Computed values

the gas-phase reaction ZnCl2(C2H4) → ZnCl2 + C2H4 by a collision-limit estimate on PBE0-D3(BJ) (remark: not checked against measurements; a ligand is only loosely held) => log10 of an upper bound on the high-pressure rate constant in s⁻¹ (200 °C) 12.3, log10 of an upper bound on the high-pressure rate constant in s⁻¹ (300 °C) 13.0
gas-phase reaction Zr(iBu)(OMe)3 → Zr(OMe)3 + iBu by a collision-limit estimate on ωB97M(2)//PBE0-D3(BJ) (remark: not checked against measurements) => log10 of an upper bound on the high-pressure rate constant in s⁻¹ (200 °C) -11.0, log10 of an upper bound on the high-pressure rate constant in s⁻¹ (300 °C) -5.5, log10 of an upper bound on the high-pressure rate constant in s⁻¹ (400 °C) -1.6
the gas-phase reaction Y(SiMe3)3 → Y(SiMe3)2 + SiMe3 by a collision-limit estimate on ωB97M(2)//PBE0-D3(BJ) (remark: not checked against measurements) => log10 of an upper bound on the high-pressure rate constant in s⁻¹ (200 °C) -4.9, log10 of an upper bound on the high-pressure rate constant in s⁻¹ (300 °C) -0.6, log10 of an upper bound on the high-pressure rate constant in s⁻¹ (400 °C) 2.5
gas-phase reaction SbI3 → SbI2 + I by a collision-limit estimate on PBE0-D3(BJ) (remark: not checked against measurements) => log10 of an upper bound on the high-pressure rate constant in s⁻¹ (200 °C) -5.4, log10 of an upper bound on the high-pressure rate constant in s⁻¹ (300 °C) -1.5, log10 of an upper bound on the high-pressure rate constant in s⁻¹ (400 °C) 1.3
the gas-phase reaction [Y(NHMe)3]2 → 2 Y(NHMe)3 by a collision-limit estimate on ωB97M(2)//PBE0-D3(BJ) (remark: not checked against measurements) => log10 of an upper bound on the high-pressure rate constant in s⁻¹ (200 °C) -8.6, log10 of an upper bound on the high-pressure rate constant in s⁻¹ (300 °C) -3.7, log10 of an upper bound on the high-pressure rate constant in s⁻¹ (400 °C) -0.3
gas-phase reaction [Li(NEt2)]2 → 2 Li(NEt2) by a collision-limit estimate on PBE0-D3(BJ) (remark: not checked against measurements) => log10 of an upper bound on the high-pressure rate constant in s⁻¹ (200 °C) -5.6, log10 of an upper bound on the high-pressure rate constant in s⁻¹ (300 °C) -1.3, log10 of an upper bound on the high-pressure rate constant in s⁻¹ (400 °C) 1.6
gas-phase reaction Te(iBu)Cl → TeCl + iBu by a collision-limit estimate on ωB97M-V//PBE0-D3(BJ) (remark: not checked against measurements; spin-orbit coupling is treated only roughly) => log10 of an upper bound on the high-pressure rate constant in s⁻¹ (200 °C) -5.1, log10 of an upper bound on the high-pressure rate constant in s⁻¹ (300 °C) -0.9, log10 of an upper bound on the high-pressure rate constant in s⁻¹ (400 °C) 2.0
gas-phase reaction S(OiPr)2 → S(OiPr) + OiPr by a collision-limit estimate on ωB97M(2)//PBE0-D3(BJ) (remark: not checked against measurements) => log10 of an upper bound on the high-pressure rate constant in s⁻¹ (200 °C) -10.0, log10 of an upper bound on the high-pressure rate constant in s⁻¹ (300 °C) -4.6, log10 of an upper bound on the high-pressure rate constant in s⁻¹ (400 °C) -0.9
gas-phase reaction TiFCl3 → TiCl3 + F by a collision-limit estimate on PBE0-D3(BJ) (remark: not checked against measurements) => log10 of an upper bound on the high-pressure rate constant in s⁻¹ (200 °C) -39.8, log10 of an upper bound on the high-pressure rate constant in s⁻¹ (300 °C) -29.9, log10 of an upper bound on the high-pressure rate constant in s⁻¹ (400 °C) -22.9
the gas-phase reaction IrF4 → IrF3 + F by a collision-limit estimate on ωB97M(2)//PBE0-D3(BJ) (remark: not checked against measurements) => log10 of an upper bound on the high-pressure rate constant in s⁻¹ (200 °C) -23.7, log10 of an upper bound on the high-pressure rate constant in s⁻¹ (300 °C) -16.5, log10 of an upper bound on the high-pressure rate constant in s⁻¹ (400 °C) -11.4
gas-phase reaction In(nacnac) → In + nacnac, nacnac: N,N'-dimethyl-2,4-pentanediiminato by a collision-limit estimate on CCSD(T)//PBE0-D3(BJ) (remark: not checked against measurements; spin-orbit coupling is treated only roughly) => log10 of an upper bound on the high-pressure rate constant in s⁻¹ (200 °C) -18.3, log10 of an upper bound on the high-pressure rate constant in s⁻¹ (300 °C) -12.1, log10 of an upper bound on the high-pressure rate constant in s⁻¹ (400 °C) -7.6
the gas-phase reaction V(OEt)4 → V(OEt)3 + OEt by a collision-limit estimate on PBE0-D3(BJ) (remark: not checked against measurements) => log10 of an upper bound on the high-pressure rate constant in s⁻¹ (200 °C) -14.8, log10 of an upper bound on the high-pressure rate constant in s⁻¹ (300 °C) -8.6, log10 of an upper bound on the high-pressure rate constant in s⁻¹ (400 °C) -4.2